compound  symmetry  system  theory  remark  result
monoclinic Ta2GaTiC4  P2/m  -  HSE  -  formation energy -0.29 eV/atom
tetragonal In2AsN  P4/mmm  at 4 GPa  TASK  -  calculated band gap 0.00 eV
orthorhombic Ti2N2O  Fmmm  -  r²SCAN  -  highest zone-centre vibration of the computed cell 874.1 cm⁻¹
monoclinic Tl2Li2STe3  C2  -  GGA-PBEsol  without LO-TO splitting  highest zone-center phonon 392 cm-1